{"formula": "VAu4", "sg": "No. 87", "xc": "r2SCAN", "remark": "without LO-TO splitting", "maximum zone-center phonon frequency (no LO-TO splitting) [cm^-1]": 190}
{"formula": "ZnMoN2", "sg": "No. 186", "case": "for T = 600 K", "xc": "r2SCAN", "phonon thermal conductivity in the a direction inside one 100 nm grain [W m-1 K-1]": 9.6, "single-grain lattice thermal conductivity κl (b axis, 100 nm grain) [W m-1 K-1]": 9.6, "single-grain lattice thermal conductivity κl (c axis, 100 nm grain) [W m-1 K-1]": 4.8}
{"formula": "SrNiO3", "sg": "No. 186", "case": "conduction electrons", "xc": "HSE06 with spin–orbit coupling", "Seebeck coefficient S at T = 300 K and doping concentration 1e+18 cm⁻³ [uV/K]": -704, "Seebeck coefficient S at T = 300 K and doping concentration 1e+19 cm⁻³ [uV/K]": -506, "Seebeck coefficient S at T = 300 K and doping concentration 1e+20 cm⁻³ [uV/K]": -310, "Seebeck coefficient S at T = 300 K and doping concentration 1e+21 cm⁻³ [uV/K]": -132}
{"formula": "BaAu2SiSe4", "sg": "I222", "case": "at 300 K", "xc": "r²SCAN+rVV10", "size of cubic forces relative to harmonic forces in per cent for classical thermal motion": 21, "100 × τ_4ph⁻¹/τ_total⁻¹ for heat-carrying modes": 13, "percentage contribution of tunneling to thermal conductivity": 7}
{"formula": "LiCoF4", "sg": "No. 14", "xc": "r²SCAN+U and HSE06", "highest longitudinal-optic (LO) polar mode frequency [cm^-1]": 683}
{"formula": "LaY2N3", "sg": "No. 12", "case": "conduction electrons", "xc": "r²SCAN with spin–orbit coupling", "remark": "The undoped crystal's own electrons and holes change the coefficient by 10 μV/K or more up to 10¹⁸ per cm³ at 600 K and up to 10¹⁹ at 900 K, and the second set's often at heavier doping and lower temperature too. Those values hang on the gap, and on giving electrons and holes the same relaxation time. r2SCAN usually makes a gap too narrow. HSE06 gives these bands a gap of 1.04 eV", "maximum S²σ/τ at 300 K [×10¹⁰ W/(m K² s)]": 9.2, "maximum S²σ/τ at 600 K [×10¹⁰ W/(m K² s)]": 25, "maximum S²σ/τ at 900 K [×10¹⁰ W/(m K² s)]": 44}
{"formula": "Zn2GaPN4", "sg": "No. 82", "case": "for T = 300 K", "xc": "r2SCAN", "phonon frequency below which 50% of the heat is carried [cm^-1]": 79, "phonon frequency below which 90% of the heat is carried [cm^-1]": 132}
{"formula": "Sr2MgGe2O7", "sg": "P-421m", "xc": "r2SCAN", "VBM shift per unit temperature at 300 K excluding lattice expansion [meV/K]": 0.82, "VBM ZPR (fixed lattice) [meV]": 517, "fixed-lattice ΔE_VBM(300 K) [meV]": 681}
{"formula": "Sr2ScAlO5", "sg": "No. 46", "case": "hole-type charge carriers", "xc": "r²SCAN with spin–orbit coupling", "Seebeck coefficient S at T = 300 K and doping concentration 1e+18 cm⁻³ [uV/K]": 570, "Seebeck coefficient S at T = 300 K and doping concentration 1e+19 cm⁻³ [uV/K]": 372, "Seebeck coefficient S at T = 300 K and doping concentration 1e+20 cm⁻³ [uV/K]": 179, "Seebeck coefficient S at T = 300 K and doping concentration 1e+21 cm⁻³ [uV/K]": 61}
{"formula": "BaNi2S4", "sg": "P21/m", "case": "electrons", "xc": "HSE06 with spin–orbit coupling", "Seebeck coefficient S at T = 900 K and doping concentration 1e+18 cm⁻³ [uV/K]": -700, "Seebeck coefficient S at T = 900 K and doping concentration 1e+19 cm⁻³ [uV/K]": -502, "Seebeck coefficient S at T = 900 K and doping concentration 1e+20 cm⁻³ [uV/K]": -306, "Seebeck coefficient S at T = 900 K and doping concentration 1e+21 cm⁻³ [uV/K]": -125}
{"formula": "K2AgVSe4", "sg": "No. 70", "xc": "r²SCAN and r²SCAN+rVV10", "remark": "has imaginary modes", "highest longitudinal-optic (LO) polar mode frequency [cm^-1]": 374}
{"formula": "GeTe", "sg": "No. 62", "case": "Ge 3d core electrons, reference: germanium, in space group 227", "xc": "r2SCAN", "BE relative to the VBM [eV]": 29.81, "ΔBE [eV]": 0.45, "core-level shift in the initial-state approximation [eV]": 0.31, "screening contribution to ΔEB [eV]": 0.14}